First-principles data

## a free-standing (112) film of 6 cation layers cut from anatase (I41/amd) TiO2, with 1 × (O replaced by 2 F) on each face per 29 Å² cell
LDA on r2SCAN+rVV10 geometries results
remark: not checked against measurements; these methods wrongly put other TiO2 phases below rutile
energy relative to the bulk rutile (P42/mnm) phase and free HF and H2O at 0 K: 13.9 meV per cation
energy of the crystal that it was cut from relative to the bulk rutile (P42/mnm) phase: -35.8 meV per cation